First-principles data

HISS run on C-type yttrium oxide, O vacancy (V_O), net spin moment: 1 μB for charge +1, 0 μB for charge 0 finished: mass-weighted displacement ΔQ between the charge states (+1/0) = 1.75 amu^½ Å, largest displacement of an atom between the charge states (+1/0) = 0.08 Å